DFT results

HSE06 gives a C vacancy with 3 N in place of 3 Si beside it near the interface of SiO2 on the polar faces of 4H-SiC (3.8 Å into the 4H-SiC from interface 1, the Si face, (0001), of 4H-SiC against SiO2) (remark: one site in one model; this method missed its lab check) an A<sub>iso</sub>(C-13) at the site of maximum spin density, q = +4 of 220.3 MHz.